Simulation summary

Q: What does PBE+D3(BJ) give for an ultrathin sheet of SnCuO2 (space group P4mm, no. 99) (2 layers) (remark: doubtful: the k-mesh, or the interpolation on it, may be too coarse)?
A: The cleavage energy is 0.45 J/m2.